A surface Al atom (bonded to 3 O, and to Ru of the adsorbate; 0.5 Å below the adsorbate-free surface's top heavy atom) beside intact adsorbed RuCp2 on bare, unpassivated amorphous Al2O3 (adsorbed at an areal density of 0.90/nm²) was studied in r2SCAN ΔSCF on r2SCAN+rVV10 geometries (remark: its lab check passed, but had no case like this; one small patch, and a learned potential made the glass; a bond of the surface opens), where its core-level Al 2p3/2 binding-energy shift (relative to the substrate's own line) equals 0.19 eV, its initial-state part of the Al 2p3/2 shift (relative to the substrate's own line) equals 0.59 eV and its final-state (screening) part of the Al 2p3/2 shift (relative to the substrate's own line) equals -0.40 eV.
Within r2SCAN ΔSCF on r2SCAN+rVV10 geometries, a surface Al atom (bonded to 3 N, and to N of the adsorbate; level with the adsorbate-free surface's top heavy atom) beside reacted SiH3(NiPr2) (split into C6H16NSi (on Al and N) and H (on Al)) on clean AlN(10-10) surface (adsorbed at an areal density of 1.08/nm²) (remark: its lab check passed, but had no case like this; other products may be lower) is found to have a core-level Al 2p3/2 binding-energy shift (relative to the substrate's own line) of 0.36 eV, an initial-state part of the Al 2p3/2 shift (relative to the substrate's own line) of 0.27 eV and a final-state (screening) part of the Al 2p3/2 shift (relative to the substrate's own line) of 0.09 eV.